Compound & Space group & Functional & Calculated band gap [eV] \\
\hline
RuSnSi2As5 & Pbca & r2SCAN+rVV10 & 0.00 \\
Ca3P2 & R-3c & r2SCAN meta-GGA & 1.98 \\
LiBiSe2 (lithium bismuth selenide) & R-3m & HSE06 hybrid DFT & 1.54 \\
BaSrYTaO6 & Pc & r2SCAN meta-GGA & 4.29 \\